DFT results

1. CrB-type ScSi in Cmcm: DFT-PBE density of states within about 0.2 eV of the Fermi level 0.530 states/eV per atom, mean Fermi velocity 4.159 10⁵ m/s
2. rhombohedral BiLiO<sub>3</sub> in R-3c: HSE06@PBE calculated band gap 1.49 eV [lab value: BiLiO3 (Pccn): optical gap = 1.8 eV (diffuse reflectance)]
3. Zr3Pb3C4Ge2 in P3m1: rev-vdW-DF2 density of states within about 0.4 eV of the Fermi level 0.422 states/eV per atom
4. SnPbO<sub>2</sub>, two-dimensional (2D) nanosheet, uniaxial ΔL/L<sub>0</sub> = +0.5% along the in-plane direction orthogonal to a shortest lattice vector: DFT (LDA) ionization potential 5.05 eV
5. tetragonal TaTiSn<sub>2</sub>O<sub>6</sub> in P4/mmm: DFT-r2SCAN calculated band gap 0.00 eV
6. HfSnTe2Se2 in C2, +0.75% uniaxial strain along [100]: PET-MAD-S 1.6+D3(BJ) (machine-learned potential) volume 34.8 Å³ per atom
7. trigonal SnSi<sub>5</sub>C<sub>3</sub>Ge<sub>3</sub> in P3m1, -1% [0001] uniaxial strain: GFN1-xTB (tight binding) volume 17.1 Å³ per atom
8. tetragonal Al<sub>4</sub>CuIr in I422: DFT-PBEsol (remark: doubtful: it includes the strain energy of another functional's geometry) formation energy -0.42 eV per atom
9. AlNb<sub>4</sub>C<sub>3</sub> MAX phase, ε<sub>biax</sub> = -1.5% in the (11-20) plane: DFT-PBE volume 12.7 Å³ per atom
10. hexagonal InV<sub>2</sub>C in P6<sub>3</sub>/mmc, ε<sub>biax</sub> = +1.5% in the (0001) plane: DFT-PBEsol volume 13.2 Å³ per atom
11. hexagonal GaBNP in P-6m2, ε<sub>biax</sub> = +1% in the (0001) plane: PBE+D3(BJ) calculated band gap 0.86 eV
12. Sc6InN7 in Immm: DFT-PBE volume 11.8 Å³ per atom